Calculated properties

- CdZnS2 (P-4m2): DFT-PBEsol hole effective mass (harmonic mean over directions) 0.311 m₀
- rocksalt lithium fluoride, under an applied pressure of 3 GPa: DFT-PBEsol (remark: doubtful) hole effective mass (harmonic mean over directions) 2.278 m₀
- 3C-carborundum (F-43m), +2% axial strain along [110] at fixed cross-section: GFN1-xTB (tight binding) hole effective mass (harmonic mean over directions) 0.729 m₀, total energy per atom referenced to zero strain 5.638 meV/atom, stress along the uniaxial loading direction (positive for tension) 7.899 GPa; vs observed: unstrained SiC (3C, F-43m): hole mass 0.45 m_e
- YScGa2N4 (P4mm): DFT-PBE (remark: doubtful) hole effective mass (harmonic mean over directions) 0.390 m₀
- InAlPAs (Pmm2), -1.5% biaxial strain in the (001) plane, other dimensions held: PBEsol+D3(BJ) hole effective mass (harmonic mean over directions) 0.188 m₀
- zincblende indium monophosphide (F-43m), ε_[111] = +1.2%, uniaxial: DFT-PBE hole effective mass (harmonic mean over directions) 0.086 m₀, total energy per atom referenced to zero strain 1.188 meV/atom, stress along the uniaxial loading direction (positive for tension) 1.205 GPa; vs observed: unstrained InP (F-43m): hole mass 0.4 m_e (298 K)
- NaNCO (R3m), under biaxial strain of +1% in the (0001) plane: DFT-PBEsol hole effective mass (harmonic mean over directions) 2.489 m₀, isotropic shear modulus μ (Hill approximation) 5.76 GPa, isotropic Young's modulus in the Voigt–Reuss–Hill (VRH) scheme 16.04 GPa, elastic stiffness constant C11 33.09 GPa, elastic stiffness constant C12 11.82 GPa
- In4Sb3P (P-43m): mBJ hole effective mass (harmonic mean over directions) 0.093 m₀
- rocksalt strontium monoselenide (Fm-3m), ε_[001] = +0.75%, uniaxial: MS2 hole effective mass (harmonic mean over directions) 0.486 m₀, total energy per atom referenced to zero strain 0.385 meV/atom, stress along the uniaxial loading direction (positive for tension) 0.726 GPa
- GeSi3 (P3m1), +1.6% biaxial strain in the (0001) plane, other dimensions held: GFN1-xTB (tight binding) hole effective mass (harmonic mean over directions) 0.307 m₀, total energy per atom referenced to zero strain 6.660 meV/atom, mean biaxial stress (tension positive) 2.822 GPa
- Li2AlGaTe4 (I-4): DFT-PBEsol hole effective mass (harmonic mean over directions) 0.378 m₀, isotropic shear modulus μ (Hill approximation) 12.33 GPa, isotropic Young's modulus in the Voigt–Reuss–Hill (VRH) scheme 32.50 GPa, maximum phonon frequency at Γ (simulation cell) 323.7 1/cm, energy relative to the composition-weighted average of LiGaTe2 and LiAlTe2 in their I-42d forms 0.738 meV/atom, Hill-averaged Poisson ratio 0.318
- delta-HAlO2 (Pmn21): PBE+D3(BJ) hole effective mass (harmonic mean over directions) 1.132 m₀
- GaAlP2 (P-4m2): LDA+SOC hole effective mass (harmonic mean over directions) 0.274 m₀
- beta-cristobalite silicon(IV) oxide (I-42d), ε_[001] = -1%, uniaxial: DFT-PBE hole effective mass (harmonic mean over directions) 3.240 m₀
- zinc monoxide (F-43m), ε_[110] = +2.4%, uniaxial: PBE+D3(BJ) hole effective mass (harmonic mean over directions) 0.329 m₀, total energy per atom referenced to zero strain 2.152 meV/atom, stress along the uniaxial loading direction (positive for tension) 2.470 GPa; vs observed: unstrained ZnO (P63mc): hole mass 0.59 m_e (overall value)
- zinc-blende CdS (F-43m): DFT-PBEsol hole effective mass (harmonic mean over directions) 0.270 m₀; vs observed: CdS (wurtzite, zincblende): hole mass 0.8 m_e (300 K)